Simulation summary

compound; space group; method; result
orthorhombic Sc₂NiPt₂Cu; No. 72; r²SCAN; "plasma frequency 3.22 eV; rms Fermi velocity 3.82 ×10⁵ m/s; resistivity times mean free path 19.1 ×10⁻¹⁶ Ω m²; lowest plasma frequency 3.01 eV; highest plasma frequency 3.59 eV; resistivity times mean free path along best axis 15.1 ×10⁻¹⁶ Ω m²"
orthorhombic U₂Rh₃Si₅; No. 72; r²SCAN; "electrons per atom (filled shells, Si 3p) 2.6; band centre from the Fermi level (filled shells, Si 3p) -3.93 eV"